When Cl substituting for Se in KBiSeTe (R3m) (1 in 7) is calculated with PET-OMat-S (machine-learned potential), the substitution energy E_sub is -1.07 eV.

We ran PBEsol on a tin dopant on an aluminum site (Sn_Al) (site 2 of 3) in intermetallic Sr2AuAg3Al4 (C222) (1 in 12) and found that its substitution energy E_sub is -0.28 eV.

We ran r2SCAN+rVV10 on a hafnium dopant on a bismuth site (Hf_Bi) in SrAgBiSe3 (strontium silver bismuth selenide) (P2_1/m) (1 in 4) and found that its substitution energy E_sub is -2.03 eV.

When an indium dopant on a gold site (In_Au) in intermetallic Sc2AuAg3 (P4mm) (1 in 4) is calculated with r2SCAN+SOC (remark: doubtful), the substitution energy E_sub is 0.89 eV.

When a nitrogen dopant on an oxygen site (N_O) (site 1 of 2) in Mn2FeMoO6 (manganese iron molybdenum oxide) (R3) (1 in 24) is calculated with r2SCAN (remark: doubtful: the cell isn't fully relaxed), the substitution energy E_sub is 2.47 eV.

When a tin dopant on an antimony site (Sn_Sb) (site 3 of 3) in Ga6PAs2Sb3 (P1) (1 in 6) is calculated with r2SCAN, the substitution energy E_sub is 0.72 eV.

When Mo substituting for W in Hf2Ta2WC5 (R-3m) (1 in 4) is calculated with PBEsol, the substitution energy E_sub is -0.20 eV.

We ran r2SCAN on Sb substituting for Ge (5-fold site) in Y2Cu4AlGe3 (C222) (1 in 9) and found that its substitution energy E_sub is 0.18 eV.

When an antimony dopant on a beryllium site (Sb_Be) in wurtzite beryllium oxide (1 in 24) is calculated with PBEsol, the substitution energy E_sub is 10.93 eV.

We ran PBEsol on a zinc dopant on a gallium site (Zn_Ga) (site 3 of 7) in intermetallic Mg3Ga13 (Amm2) (1 in 26) and found that its substitution energy E_sub is 0.14 eV.

We ran PET-MAD-S 1.6 (machine-learned potential) on a boron dopant on a carbon site (B_C) in Si5C (P-4m2) (1 in 8) and found that its substitution energy E_sub is -0.39 eV.

We ran r2SCAN on a silver dopant on a platinum site (Ag_Pt) in SrMg2PtSi (strontium magnesium platinum silicide) (I4mm) (1 in 5) and found that its substitution energy E_sub is 1.64 eV.